Na substituting for Sr in BaSrSnO4 in Cmcm (1 in 6) was studied in PET-OMat-S (machine-learned potential), where its ΔE_sub equals 3.43 eV. Within r2SCAN+rVV10, Ga(Sn) in orthorhombic SnZnCrSe4 in Imma, No. 74 (1 in 4) (remark: doubtful: it includes the strain energy of another functional's geometry) is found to have a ΔE_sub of -0.78 eV.